First-principles data

Task: estimate the scalar-relativistic Hartree-Fock result for an isolated pair of neutral La and Ta atoms (lowest electronic state found, spin-unrestricted) (remark: unlike r2SCAN's).
Answer: net unpaired electron count at an internuclear distance of 0.4 Å 2, net unpaired electron count at an internuclear distance of 1.5 Å 2, net unpaired electron count at an internuclear distance of 1.6 Å 2 and net unpaired electron count at an internuclear distance of 1.8 Å 2

Task: estimate the scalar-relativistic ωB97M-V result for an isolated system of one neutral cobalt atom and one neutral niobium atom (lowest electronic state found, unrestricted calculation) (remark: unlike r2SCAN's).
Answer: net unpaired electron count at an internuclear distance of 1.1 Å 2 and net unpaired electron count at an internuclear distance of 1.2 Å 2

Task: estimate the scalar-relativistic r²SCAN result for an isolated system of one neutral boron atom and one neutral sulfur atom (lowest electronic state found, unrestricted calculation).
Answer: net unpaired electron count at an internuclear distance of 1.3 Å 1 and net unpaired electron count at an internuclear distance of 1.4 Å 1

Task: estimate the scalar-relativistic MP2 result for an isolated system of one neutral manganese atom and one neutral selenium atom (lowest electronic state found, unrestricted calculation) (remark: unlike r2SCAN's).
Answer: net unpaired electron count at an internuclear distance of 1.2 Å 1, net unpaired electron count at an internuclear distance of 1.3 Å 1 and net unpaired electron count at an internuclear distance of 1.4 Å 1

Q: What does scalar-relativistic r²SCAN give for the isolated neutral Y–Y diatomic system (lowest electronic state found, unrestricted calculation)?
A: The net unpaired electron count at an internuclear distance of 1.3 Å is 4, the net unpaired electron count at an internuclear distance of 1.4 Å is 4, the net unpaired electron count at an internuclear distance of 1.5 Å is 4, the net unpaired electron count at an internuclear distance of 1.6 Å is 4, the net unpaired electron count at an internuclear distance of 1.8 Å is 4 and the net unpaired electron count at an internuclear distance of 2 Å is 0.00.

Q: What does scalar-relativistic Hartree-Fock give for an isolated system of one neutral niobium atom and one neutral rhenium atom (lowest electronic state found, unrestricted calculation) (remark: unlike r2SCAN's)?
A: The net unpaired electron count at an internuclear distance of 0.4 Å is 4.

Q: What does scalar-relativistic r²SCAN give for an isolated system of one neutral helium atom and one neutral krypton atom (lowest electronic state found, unrestricted calculation)?
A: The net unpaired electron count at an internuclear distance of 0.4 Å is 0.00, the net unpaired electron count at an internuclear distance of 0.45 Å is 0.00, the net unpaired electron count at an internuclear distance of 0.5 Å is 0.00, the net unpaired electron count at an internuclear distance of 0.6 Å is 0.00, the net unpaired electron count at an internuclear distance of 0.7 Å is 0.00 and the net unpaired electron count at an internuclear distance of 0.8 Å is 0.00.

Q: What does scalar-relativistic r²SCAN give for an isolated system of one neutral gallium atom and one neutral silver atom (lowest electronic state found, unrestricted calculation)?
A: The net unpaired electron count at an internuclear distance of 0.7 Å is 2, the net unpaired electron count at an internuclear distance of 0.8 Å is 2, the net unpaired electron count at an internuclear distance of 0.9 Å is 2, the net unpaired electron count at an internuclear distance of 1 Å is 2, the net unpaired electron count at an internuclear distance of 1.1 Å is 2 and the net unpaired electron count at an internuclear distance of 1.2 Å is 2.

Task: estimate the scalar-relativistic r²SCAN result for an isolated system of one neutral lithium atom and one neutral titanium atom (lowest electronic state found, unrestricted calculation).
Answer: net unpaired electron count at an internuclear distance of 1.3 Å 3, net unpaired electron count at an internuclear distance of 1.4 Å 3, net unpaired electron count at an internuclear distance of 1.5 Å 3, net unpaired electron count at an internuclear distance of 1.6 Å 3, net unpaired electron count at an internuclear distance of 1.8 Å 3 and net unpaired electron count at an internuclear distance of 2 Å 3

Task: estimate the scalar-relativistic r²SCAN result for an isolated system of one neutral oxygen atom and one neutral bismuth atom (lowest electronic state found, unrestricted calculation).
Answer: net unpaired electron count at an internuclear distance of 1.8 Å 1

Task: estimate the scalar-relativistic r²SCAN result for an isolated system of one neutral antimony atom and one neutral iodine atom (lowest electronic state found, unrestricted calculation) (remark: spin-contaminated, so the true ground state's may differ).
Answer: net unpaired electron count at an internuclear distance of 0.8 Å 2

Task: estimate the scalar-relativistic r²SCAN result for an isolated pair of neutral Br and Os atoms (lowest electronic state found, spin-unrestricted).
Answer: net unpaired electron count at an internuclear distance of 0.35 Å 1, net unpaired electron count at an internuclear distance of 0.4 Å 1, net unpaired electron count at an internuclear distance of 0.45 Å 1, net unpaired electron count at an internuclear distance of 0.5 Å 1, net unpaired electron count at an internuclear distance of 0.6 Å 1 and net unpaired electron count at an internuclear distance of 0.7 Å 1

Task: estimate the scalar-relativistic r²SCAN result for an isolated system of one neutral manganese atom and one neutral krypton atom (lowest electronic state found, unrestricted calculation).
Answer: net unpaired electron count at an internuclear distance of 0.25 Å 1, net unpaired electron count at an internuclear distance of 0.3 Å 1, net unpaired electron count at an internuclear distance of 0.35 Å 3, net unpaired electron count at an internuclear distance of 0.4 Å 3, net unpaired electron count at an internuclear distance of 0.45 Å 3 and net unpaired electron count at an internuclear distance of 0.5 Å 3

Task: estimate the scalar-relativistic MP2 result for an isolated system of one neutral tellurium atom and one neutral lanthanum atom (lowest electronic state found, unrestricted calculation) (remark: less sure, as one determinant describes the pair poorly; unlike r2SCAN's).
Answer: net unpaired electron count at an internuclear distance of 1.8 Å 1

Q: What does scalar-relativistic r²SCAN give for an isolated system of one neutral scandium atom and one neutral indium atom (lowest electronic state found, unrestricted calculation)?
A: The net unpaired electron count at an internuclear distance of 2.2 Å is 4.

Q: What does scalar-relativistic r²SCAN give for an isolated system of one neutral germanium atom and one neutral selenium atom (lowest electronic state found, unrestricted calculation)?
A: The net unpaired electron count at an internuclear distance of 2 Å is 0.00.

Q: What does scalar-relativistic ωB97M-V give for an isolated system of one neutral neon atom and one neutral antimony atom (lowest electronic state found, unrestricted calculation) (remark: unlike r2SCAN's)?
A: The net unpaired electron count at an internuclear distance of 2 Å is 1.

Q: What does scalar-relativistic r²SCAN give for an isolated system of one neutral neon atom and one neutral chromium atom (lowest electronic state found, unrestricted calculation)?
A: The net unpaired electron count at an internuclear distance of 1.6 Å is 6, the net unpaired electron count at an internuclear distance of 1.8 Å is 6, the net unpaired electron count at an internuclear distance of 2 Å is 6, the net unpaired electron count at an internuclear distance of 2.2 Å is 6, the net unpaired electron count at an internuclear distance of 2.4 Å is 6 and the net unpaired electron count at an internuclear distance of 2.6 Å is 6.

Q: What does scalar-relativistic r²SCAN give for an isolated pair of neutral In and Pb atoms (lowest electronic state found, spin-unrestricted)?
A: The net unpaired electron count at an internuclear distance of 0.4 Å is 1, the net unpaired electron count at an internuclear distance of 0.45 Å is 1, the net unpaired electron count at an internuclear distance of 0.5 Å is 1, the net unpaired electron count at an internuclear distance of 0.6 Å is 3, the net unpaired electron count at an internuclear distance of 0.7 Å is 1 and the net unpaired electron count at an internuclear distance of 0.8 Å is 1.

Q: What does scalar-relativistic r²SCAN give for an isolated system of one neutral lithium atom and one neutral osmium atom (lowest electronic state found, unrestricted calculation)?
A: The net unpaired electron count at an internuclear distance of 0.4 Å is 1, the net unpaired electron count at an internuclear distance of 0.45 Å is 1, the net unpaired electron count at an internuclear distance of 0.5 Å is 1, the net unpaired electron count at an internuclear distance of 0.6 Å is 1, the net unpaired electron count at an internuclear distance of 0.7 Å is 1 and the net unpaired electron count at an internuclear distance of 0.8 Å is 1.

Q: What does scalar-relativistic r²SCAN give for an isolated system of one neutral technetium atom and one neutral indium atom (lowest electronic state found, unrestricted calculation)?
A: The net unpaired electron count at an internuclear distance of 0.8 Å is 0.00, the net unpaired electron count at an internuclear distance of 0.9 Å is 0.00, the net unpaired electron count at an internuclear distance of 1 Å is 0.00, the net unpaired electron count at an internuclear distance of 1.1 Å is 0.00, the net unpaired electron count at an internuclear distance of 1.2 Å is 0.00 and the net unpaired electron count at an internuclear distance of 1.3 Å is 0.00.

Q: What does scalar-relativistic ωB97M-V give for an isolated system of one neutral neon atom and one neutral iron atom (lowest electronic state found, unrestricted calculation) (remark: unlike r2SCAN's)?
A: The net unpaired electron count at an internuclear distance of 0.25 Å is 0.00 and the net unpaired electron count at an internuclear distance of 1.3 Å is 2.

Task: estimate the scalar-relativistic PBE0 result for an isolated system of one neutral iodine atom and one neutral bismuth atom (lowest electronic state found, unrestricted calculation) (remark: unlike r2SCAN's).
Answer: net unpaired electron count at an internuclear distance of 0.6 Å 2 and net unpaired electron count at an internuclear distance of 0.7 Å 6

Q: What does scalar-relativistic r²SCAN give for an isolated system of one neutral hydrogen atom and one neutral oxygen atom (lowest electronic state found, unrestricted calculation)?
A: The net unpaired electron count at an internuclear distance of 0.05 Å is 1, the net unpaired electron count at an internuclear distance of 0.07 Å is 1, the net unpaired electron count at an internuclear distance of 0.1 Å is 1, the net unpaired electron count at an internuclear distance of 0.125 Å is 1, the net unpaired electron count at an internuclear distance of 0.15 Å is 1 and the net unpaired electron count at an internuclear distance of 0.2 Å is 1.

Q: What does scalar-relativistic MP2 give for an isolated system of one neutral chlorine atom and one neutral rhenium atom (lowest electronic state found, unrestricted calculation) (remark: unlike r2SCAN's)?
A: The net unpaired electron count at an internuclear distance of 1.4 Å is 0.00.

Task: estimate the scalar-relativistic ωB97M-V result for an isolated system of one neutral rubidium atom and one neutral xenon atom (lowest electronic state found, unrestricted calculation) (remark: unlike r2SCAN's).
Answer: net unpaired electron count at an internuclear distance of 0.5 Å 3 and net unpaired electron count at an internuclear distance of 1.1 Å 1

Task: estimate the scalar-relativistic r²SCAN result for an isolated pair of neutral Ti and Zr atoms (lowest electronic state found, spin-unrestricted).
Answer: net unpaired electron count at an internuclear distance of 0.6 Å 0.00, net unpaired electron count at an internuclear distance of 0.7 Å 0.00, net unpaired electron count at an internuclear distance of 0.8 Å 0.00, net unpaired electron count at an internuclear distance of 0.9 Å 0.00, net unpaired electron count at an internuclear distance of 1 Å 2 and net unpaired electron count at an internuclear distance of 1.1 Å 2

Task: estimate the scalar-relativistic MP2 result for an isolated system of one neutral potassium atom and one neutral iodine atom (lowest electronic state found, unrestricted calculation) (remark: unlike r2SCAN's).
Answer: net unpaired electron count at an internuclear distance of 1.3 Å 0.00

Task: estimate the scalar-relativistic MP2 result for an isolated system of one neutral cobalt atom and one neutral osmium atom (lowest electronic state found, unrestricted calculation) (remark: less sure, as one determinant describes the pair poorly; unlike r2SCAN's).
Answer: net unpaired electron count at an internuclear distance of 1.6 Å 1

Task: estimate the scalar-relativistic ωB97M-V result for an isolated pair of neutral Mo and Hg atoms (lowest electronic state found, spin-unrestricted) (remark: unlike r2SCAN's).
Answer: net unpaired electron count at an internuclear distance of 0.9 Å 2, net unpaired electron count at an internuclear distance of 1.3 Å 2, net unpaired electron count at an internuclear distance of 1.4 Å 2 and net unpaired electron count at an internuclear distance of 1.8 Å 4

Q: What does scalar-relativistic r²SCAN give for an isolated system of one neutral carbon atom and one neutral rubidium atom (lowest electronic state found, unrestricted calculation)?
A: The net unpaired electron count at an internuclear distance of 0.4 Å is 1, the net unpaired electron count at an internuclear distance of 0.45 Å is 1, the net unpaired electron count at an internuclear distance of 0.5 Å is 1, the net unpaired electron count at an internuclear distance of 0.6 Å is 1, the net unpaired electron count at an internuclear distance of 0.7 Å is 1 and the net unpaired electron count at an internuclear distance of 0.8 Å is 1.

Task: estimate the scalar-relativistic LDA result for an isolated pair of neutral C and Cu atoms (lowest electronic state found, spin-unrestricted) (remark: unlike r2SCAN's).
Answer: net unpaired electron count at an internuclear distance of 1.4 Å 1 and net unpaired electron count at an internuclear distance of 1.5 Å 1